DFT results

NiCuAl [I4mm], (100) surface, 7.3 Å film
functional: PBE
remark: doubtful
electronic DOS in a window of about ±0.2 eV centered on the Fermi energy: 0.594 states/eV per atom

Bi2 O1 S2 [P4/nmm, no. 129], free-standing 2D crystal, 2-layer stack
functional: optB88-vdW
IP: 5.28 eV

Al1 In1 P1 Sb1 [R3m, no. 160], (11-20) slab, 4.3 Å thick layer
functional: r2SCAN
mean NN distance: 2.433 Å
geometric slab thickness excluding atomic radii: 2.894 Å
shortest interatomic distance: 2.313 Å

Al2 Se1 Te1, free-standing 2D crystal
functional: PBEsol
remark: doubtful
CBM depth below vacuum: 3.74 eV

Nb2AsP [Imm2], (010) surface, 15.3 Å film
functional: LDA
electronic DOS in a window of about ±0.2 eV centered on the Fermi energy: 0.450 states/eV per atom

Al3 As1 P1 Sb1 [Imm2, no. 44], (010) slab, 4.1 Å thick layer
functional: HSE06
CBM depth below vacuum: 3.40 eV

Al4 As4 Ga1 Sb1 [Cm, no. 8], tellurium replacing arsenic (site 4 of 4), 1/12 substitution
functional: PBE
remark: doubtful
net μ_spin per cell: 0.005 Bohr magnetons
maximum site-projected spin moment: 0.000 Bohr magnetons

Cs2 Se4 Si1 [P-1, no. 2], aluminum replacing silicon, 1/4 substitution
functional: PBEsol
substitution energy: 0.28 eV

SrS2 (strontium disulfide) [I4/mcm, no. 140], bromine replacing sulfur, 1/16 substitution
functional: SevenNet-0 (machine-learned potential)
substitution energy: -0.24 eV

BaGe3 [P63/mmc]
functional: r²SCAN+D3(BJ)
calculated energy band gap: 0.00 eV
experiment: band gap 0 eV (P63/mmc, a metal, no gap)

Bi1 Na6 Sb1 [P-6m2, no. 187]
functional: HSE06+D3(BJ)
calculated lowest direct bandgap: 0.474 eV

Cd5S4Se [Imm2]
functional: LDA
remark: doubtful: it includes the strain energy of another functional's geometry
enthalpy of formation: -0.62 eV per atom

Cs2TiCl3Br3 [R3m]
functional: PBEsol
lowest zone-center optical phonon frequency (negative if imaginary): 39.05 cm⁻¹

Mo3 P5 Ta1 W1 [P3m1, no. 156], carbon replacing phosphorus (site 4 of 5), 1/20 substitution
functional: LAK
remark: doubtful: it includes the strain energy of another functional's geometry
substitution energy: 1.89 eV

Ga1 In1 S2 [P3m1, no. 156], free-standing 2D crystal, 1-layer slab
functional: HSE06
remark: doubtful
CBM depth below vacuum: 4.10 eV

Cu4 K1 S3 [P4/mmm, no. 123], neutral potassium monovacancy, 32 atoms per supercell
functional: PBEsol
electronic DOS in a window of about ±0.4 eV centered on the Fermi energy: 0.557 states/eV per atom